HISS run on ordered Ta₀.₅Nb₀.₅W (Fm3̄m), (110) surface plane, 4.5 Å slab finished: mean density of states in a window of roughly ±0.2 eV centred on EF = 0.924 states/eV per atom
HSE run on ordered Hg₀.₅Zn₀.₅S (Pna2₁), (010) surface plane, 15.9 Å slab finished: E_surf = 0.28 J/m2
r2SCAN+rVV10+SOC run on Al₆Pt₄Ba (P6̄m2), neutral point defect V_Pt (8-fold site), supercell of 33 atoms finished: mean density of states in a window of roughly ±0.4 eV centred on EF = 0.349 states/eV per atom
HSE run on WMg₃O₆ (P2₁/c), (001) surface plane, 11.3 Å slab finished: calculated band-gap energy = 4.60 eV
SCAN+rVV10 run on TaAgO₃ (P4/mbm), (101) surface plane, 9.6 Å slab finished: ionization potential = 6.46 eV
GGA-PBEsol run on Ni₁₀TiTa (C2/m) finished: mean density of states in a window of roughly ±0.4 eV centred on EF = 1.022 states/eV per atom, shear modulus (VRH average) = 97.48 GPa, E_Hill = 256.1 GPa, largest normal-mode wavenumber at the simulation cell's Brillouin-zone center = 286.5 cm⁻¹, ΔH_mix relative to TaNi₅ (Cmmm) and TiNi₅ (Cmmm) = -0.933 meV/atom, Poisson's ratio νH in the Hill approximation = 0.313
GGA-PBEsol run on Al₅PdRh₄ (P4/mmm) finished: K0 = 202 GPa
LDA run on NbRbOBr₄ (C2) finished: calculated widest band gap in the vicinity of the Fermi level = 1.729 eV, calculated HOMO-LUMO energy gap ΔEHL = 1.729 eV
HSE run on Sc₂Te₃ (C2/m), (010) surface plane, 18.2 Å slab finished: ionization potential = 5.20 eV
HSE run on CuRu₄Nb₃ (I4/mmm), (100) surface plane, 11.0 Å slab (remark: doubtful: it includes the strain energy of another functional's geometry) finished: E_surf = 2.69 J/m2
GGA-PBEsol run on GaTi₈C₄ (I4/m) finished: E_f = -0.74 eV/atom
r²SCAN run on V₂Ti₂CN₃ (R3̄m), point defect B_N (next to 6 V), 1 out of 12 finished: cell parameter a = 2.976 Å, unit cell dimension c = 28.98 Å, avg. dopant–NN distance (6 neighbors) = 2.022 Å, change in cell volume per atom = 0.884 %
PBEsol+DMFT run on Co₉B₂Ge₄ (I4̄2m), neutral point defect Oᵢ, supercell of 30 atoms finished: highest long-lived on-site d-electron moment in the paramagnetic (PM) phase = 0.423 μ_B, maximum short-time (τ = 0) d-shell moment = 1.479 μ_B
GGA-PBEsol run on Ni₃Ti₅ (P4/mmm), point defect Sc_Ti (14-fold site), 1 out of 20 finished: mean density of states in a window of roughly ±0.4 eV centred on EF = 1.092 states/eV per atom
GGA-PBEsol run on Al₂Ag₂SSe₃ (C2) (remark: doubtful) finished: mean high-frequency relative permittivity = 7.046, directionally averaged long-wavelength refractive index = 2.654
GGA-PBEsol run on CoFe₂ (P6̄m2), (112̄0) surface plane, 4.9 Å slab (remark: doubtful) finished: avg. NN distance rNN = 2.334 Å, slab thickness between the outermost nuclei = 3.871 Å, smallest interatomic separation = 2.320 Å